Calculated properties

optB88-vdW gives a nanosheet of LaNbN2Cl2 in R3m (1-layer slab) (remark: doubtful) a CBM depth below vacuum of 5.64 eV.
r2SCAN+D3(BJ) gives a nanosheet of Hf3SSe3Te2 in Cm (1-layer slab) a CBM depth below vacuum of 4.75 eV.
PBE+D3(BJ) gives a (100)-oriented surface of In4AlP5 in I-4 (film thickness 9.3 Å) a CBM depth below vacuum of 3.32 eV.
DFT (PBE) predicts that the (010) surface of HfZrO4 in P21/m (3.6 Å film) has a CBM depth below vacuum of 2.46 eV.
DFT (PBEsol) gives the (311) surface of diamond-cubic Ge in Fd-3m (5.2 Å film, hydrogen-capped) a CBM depth below vacuum of 3.28 eV.
DFT (PBEsol) predicts that a (010)-oriented surface of In2BrI in Amm2 (film thickness 11.6 Å) has a CBM depth below vacuum of 3.71 eV.
PBE+D3(BJ) gives a sheet of 2H-SnS2 in P-3m1 (2 layers) a CBM depth below vacuum of 5.23 eV. When SnS2 (P-3m1) is measured, the electron affinity is 4.24 eV.
HSE06@PBE gives a (010)-oriented surface of γ-tellurium(IV) oxide in P212121 (film thickness 10.2 Å) a CBM depth below vacuum of 2.56 eV.
DFT (LDA) predicts that a (10-11)-oriented surface of PbSb2O6-type strontium metaantimonate (film thickness 3.5 Å) has a CBM depth below vacuum of 4.85 eV.
PBE+D3(BJ) predicts that a (110)-oriented surface of tetragonal silver gallium disulfide (film thickness 6.1 Å) has a CBM depth below vacuum of 4.10 eV.
DFT (LDA) gives a nanosheet of Bi2SbAsSeTe5 in Pm (2 ML) (remark: doubtful) a CBM depth below vacuum of 4.83 eV.
PBE+D3(BJ) gives a nanosheet of Ag4BrClI2 in I4mm (2 ML) (remark: doubtful) a CBM depth below vacuum of 4.96 eV.